Simulation summary

formula  method  remark  E_seg relative to the most stable bulk Rh site (negative = bound) [eV]
diffusion of F within the plane of the Σ3 (112)/[1-10] symmetric tilt GB of FCC Rh  r2SCAN  this method missed its lab check  -1.04